Formula & Space group & Case & Theory & Remark & Highest-frequency Γ mode without LO–TO splitting [1/cm] \\
\hline
orthorhombic Cu$_{2}$GeS$_{3}$ & Imm2 & -2.25% uniaxial strain along [010] & DFT-PBEsol & without LO-TO splitting & 397 \\
rhombohedral AgCuF$_{6}$ & R$\bar{3}$ & -1.2% biaxial strain in the (11-20) plane & DFT-PBEsol & without LO-TO splitting & 542 \\